{"compound": "Zr diffusion along the Σ5 (210)[001] symmetric tilt grain boundary in fcc Al", "method": "RPBE", "remark": "the same calculation in r2SCAN missed its lab check", "Q ∥ [001] (incl. any defect formation) [eV]": 1.27, "Q ∥ [1-20] (incl. any defect formation) [eV]": 1.46}
{"compound": "InF3(01-12)", "system": "reaction In(OH)2* + F* → In vacancy + InF(OH)2(g) at a top In atom (originally bonded to 6 F), 1.17 nm² cell", "method": "HSE06-D3(BJ)//r²SCAN+rVV10", "remark": "not checked against measurements", "etch product desorption energy [eV]": 5.13}